First-principles data

At the DFT-r2SCAN level, the (20-21) facet of BaAl2Si2 in P-3m1 shows an electron work function of 2.89 eV.
At the DFT-r2SCAN level, MgZr8 in I4/mmm shows a modulus of rigidity of 34 GPa and a modulus of elasticity of 89 GPa.
At the r2SCAN+U with independent particles and HSE06's gap, at 589 nm level, FeIn(BO3)2 in R-3 (gap: HSE06, wavelength: 589, thickness: 500) shows a n at 589 nm (for ħω < direct Eg) of 1.95 and a birefringence Δn at 589 nm for a photon energy below the direct gap of 0.096.
According to DFT-r2SCAN, the (0 1 1) facet of Hf2ZnN in Cmcm has a specific surface energy of 2.03 J/m^2.